Computed values

GeS2 (P42/nmc), +1% uniaxial strain along [001]; r²SCAN+D3(BJ); strain energy E_s 0.171 meV per atom; uniaxial stress (tension positive) 0.243 GPa
6R-TaS₂, shear strain of +3.6% between the [11-20] and [0001] directions; r²SCAN+D3(BJ); density of states within about 0.2 eV of the Fermi energy 0.564 states/eV per atom; strain energy E_s 1.230 meV per atom; shear stress τ 0.570 GPa
Pb₂Cd₄SSe₅ (P3m1, #156); r²SCAN+rVV10; electron effective mass 0.22 m_e
La₃YLu₂O₉ (P3m1, #156), +1% [0001] uniaxial strain; DFT (r2SCAN); atomic volume 14.8 Å^3/atom
NbCu2 (I4/mmm); MACE-MPA-0 (machine-learned potential) (remark: without LO-TO splitting); top zone-centre optical mode 197 1/cm
InGa4PAs4 (R3m), at 4 GPa; hybrid DFT (HSE06); atomic volume 22.3 Å^3/atom
C9H5N (P-1), -0.75% biaxial strain in the (001) plane; rVV10; m_h* (harmonic average over directions) 3.353 m_e; strain energy E_s 0.077 meV per atom; direction-averaged in-plane stress σ_ip (positive for tension) -0.163 GPa
Na₂O (Fd-3m, #227), +2% equibiaxial strain in (111), other strain components zero; DFT (r2SCAN); strain energy E_s 3.463 meV per atom; direction-averaged in-plane stress σ_ip (positive for tension) 0.655 GPa
C₅H₈Cl₈Nb₂O₅ (P2₁/c, #14); r²SCAN+D3(BJ)-ATM; formation energy from the elements -1.06 eV/atom
TiRe₃S₄Se₄ (P3m1, #156); GAM (remark: doubtful: it includes the strain energy of another functional's geometry); formation energy from the elements -0.02 eV/atom
La6In3PSe2 (C2/m); MACE-MPA-0 (machine-learned potential) (remark: without LO-TO splitting); top zone-centre optical mode 271 1/cm
Sb₂AsTe (R-3m, #166); DFT (r2SCAN) (remark: doubtful); density of states within about 0.2 eV of the Fermi energy 0.624 states/eV per atom; mean carrier speed at the Fermi energy 10.13 10⁵ m/s
Rh₃PtCu₃ (R3m, #160); WC; density of states within about 0.2 eV of the Fermi energy 1.366 states/eV per atom
Ga5H9 (I4mm); evGW0@r²SCAN; calculated E_g^dir 5.088 eV; median of the energy distribution of optical transitions 8.122 eV
CsUF₆ (R-3, #148); DFT (r2SCAN); highest spin magnetic moment among all atomic sites 0.873 μB
URhIn (P-62m, #189), +1.5% (0001) biaxial strain; PBEsol+SOC; total magnetic moment per atom 0.48 μB per atom
CdGePAs (Pc); PET-OMAD-S (machine-learned potential); atomic volume 23.5 Å^3/atom
Ba₃Be₃As₂PH₃ (R3, #146), +1.6% (10-10) biaxial strain; DFT (PBEsol) (remark: doubtful); electron effective mass 1.25 m_e
Mg2Cu3Si-type Mn₂Co₃Ge, -1% (11-20) biaxial strain; hybrid DFT (HSE06); total magnetic moment per atom 2.23 μB per atom
RuPdP (F-43m, #216); RPA@r²SCAN; formation energy from the elements -0.41 eV/atom
Cd2Sn2PSb3 (C2), -1.2% biaxial strain in the (001) plane; CAM-B3LYP (remark: doubtful: the gap is so narrow that the bands may be crossed or inverted); calculated E_g^dir 0.020 eV
Hf₃Ru₄Al (R-3m, #166); hybrid DFT (HSE06); lowest q = 0 optical phonon frequency ν_opt (minus sign if imaginary) 115.0 1/cm
SrGa₂ (P6/mmm, #191); LAK; atomic volume 26.6 Å^3/atom
PdSBr (C2/m, #12); GW (G0W0@PBE); calculated E_g 1.40 eV
AuGa₂PSe₂ (I-4m2, #119); PET-OMAD-S (machine-learned potential) (remark: without LO-TO splitting); top zone-centre optical mode 342 1/cm
MnRu₂In₃ (P4/mmm, #123), constrained to the MnCo₂In₃ lattice; hybrid DFT (HSE06); calculated E_g 0.00 eV
SrNi₃O₄ (P4/mmm, #123); DFT (PBEsol) (remark: doubtful); spin polarization P close to the Fermi level -45.37 %
MgTiCl6 (R-3); hybrid DFT (HSE06); calculated E_g^dir 3.269 eV; median of the energy distribution of optical transitions 7.722 eV
La₂O₃ (Pnma, #62), -1% (100) biaxial strain; PBE0; calculated E_g 4.51 eV; vs measured: unstrained La2O3 (P-3m1): band gap 6.0 eV (indirect, approximate)
As₄Te₂S (R-3m, #166); r²SCAN+D3(BJ); atomic volume 24.5 Å^3/atom
C10H8I2N2Pt (C2/c), at 1 GPa; r²SCAN+D3(BJ)-ATM (remark: doubtful); electron effective mass 2.60 m_e
Mg₄Sn₃ (Immm, #71), at 2 GPa; HISS; density of states within about 0.2 eV of the Fermi energy 0.294 states/eV per atom